Computed values

We ran r²SCAN on Y2MgSiSe6 in R-3, No. 148 and found that its electron band mass is 0.34 mₑ.
When Sn2CdZnCu4S8 in C2, No. 5 (ε_biax = -2% in the (001) plane) is calculated with HSE06, the computed E_gap is 1.40 eV.
When ordered ScP0.5Sb0.5 in P63/mmc, No. 194 is calculated with PET-OMat-S (machine-learned potential), the cell volume per atom is 21.9 Å^3/atom.
When C3H6O in P21/c, No. 14 (pressurized to 6 GPa) is calculated with HSE06+BSE, the binding energy E_b of the lowest-energy direct exciton is 2.424 eV, the energy of the lowest optically active exciton is 4.168 eV and the refractive index at 589 nm including excitonic effects is 1.816.
We ran r²SCAN on CuAgAl2S3Te in Cm and found that its cell volume per atom is 21.6 Å^3/atom.
We ran MS0 on Cr2Rh3 in I4/mmm and found that its formation energy is 0.04 eV atom⁻¹.
We ran SevenNet-l3i5 (machine-learned potential) on strontium gallium tantalate in I4/m, No. 87 and found that its formation energy is -2.76 eV atom⁻¹.
We ran evGW@r2SCAN on SnI2 in Pnma and found that its computed E_gap is 3.13 eV. Measurements on SnI2 (C2/m) find a band gap of 2.4 eV.
When Bi2ZnAuLa in P3m1, No. 156 is calculated with PET-OMat-S (machine-learned potential), the shear modulus (VRH average) is 16.89 GPa, the Young's modulus (Voigt–Reuss–Hill average) is 44.57 GPa, the single-crystal elastic constant C11 is 74.02 GPa, the single-crystal elastic constant C12 is 31.99 GPa, the single-crystal elastic constant C13 is 28.46 GPa and the single-crystal elastic constant C33 is 51.15 GPa.
We ran MACE-MPA-0 (machine-learned potential) on ordered Mg0.25Hg0.75S in P-43m, No. 215 and found that its longitudinal wave speed c_L in a polycrystal is 3.452 km s⁻¹, its speed of sound (shear waves, polycrystal) is 1.641 km s⁻¹ and its Θ_D (elastic) is 185.3 K.
We ran optPBE-vdW on BaAl2O4 in P6322 (+1.2% biaxial strain in the (0001) plane) and found that its strain energy is 2.183 meV atom⁻¹ and its mean in-plane stress σ_∥ (positive = tensile) is 2.096 GPa.
When AlIn3NP3 in Amm2, No. 38 is calculated with r²SCAN, the shear modulus (VRH average) is 34.92 GPa, the Young's modulus (Voigt–Reuss–Hill average) is 91.48 GPa, the VRH Poisson's ratio is 0.310, the calculated Vickers hardness (empirical relation) is 5.273 GPa, the longitudinal wave speed c_L in a polycrystal is 5.222 km s⁻¹ and the speed of sound (shear waves, polycrystal) is 2.741 km s⁻¹.
When CuAl2Co2 in R3m, No. 160 is calculated with MACE-MPA-0 (machine-learned potential), the cell volume per atom is 12.2 Å^3/atom.
When HgCu5 in Cmmm, No. 65 is calculated with LDA (VWN), the electronic DOS in a window of about ±0.2 eV centered on the Fermi energy is 0.292 states/eV per atom.
When Pd5Fe3 in P4/mmm, No. 123 (-2.4% strain applied along the [100] axis) is calculated with PBEsol+DMFT, the maximum PM-phase persistent d-shell moment is 2.805 μB and the instantaneous d-shell moment (maximum over sites) is 2.955 μB.
We ran PBEsol on Sn2Pb4Se5Te in P3m1, No. 156 (shear strain of +2.4% between the [1-100] and [11-20] directions) and found that its mean NN distance is 3.005 angstrom, its d_min(Sn–first shell) is 2.957 angstrom and its longest center-to-vertex distance in the Sn coordination polyhedron is 3.052 angstrom.
When CdLiI3 in C2/m, No. 12 (+1.6% strain applied along the [100] axis) is calculated with HSE06+D3, the cell volume per atom is 38.4 Å^3/atom.
We ran PBEsol on AuRb5O2Se in P4/mmm, No. 123 and found that its lowest zone-centre optic mode frequency (negative when imaginary) is 36.31 cm⁻¹.
We ran PBEsol on PdLa2 in R-3m, No. 166 and found that its formation energy is -0.39 eV atom⁻¹.
We ran SevenNet-0+D3(BJ) (machine-learned potential) on Sn4HfS4Se6 in P3m1, No. 156 (ε_biax = -1% in the (0001) plane) and found that its strain energy is 1.778 meV atom⁻¹ and its mean in-plane stress σ_∥ (positive = tensile) is -1.218 GPa.
When AuAgSiSSe2 in P21, No. 4 is calculated with PET-MAD-S 1.6+D3(BJ) (machine-learned potential) (remark: doubtful: it relaxed to a cell whose proportions differ from the given one's by over 8%; without LO-TO splitting), the highest Γ-point phonon frequency is 513 cm⁻¹.
We ran PBEsol on tin carbide in R-3m, No. 166 and found that its cell volume per atom is 16.4 Å^3/atom.
We ran WC on AuAg in Pm-3m and found that its electronic DOS in a window of about ±0.2 eV centered on the Fermi energy is 0.294 states/eV per atom and its E − E(I41/amd) is 49.08 meV atom⁻¹.
When Ta2Pt2AlIn in P-4m2 is calculated with LDA (remark: without LO-TO splitting), the highest Γ-point phonon frequency is 299 cm⁻¹.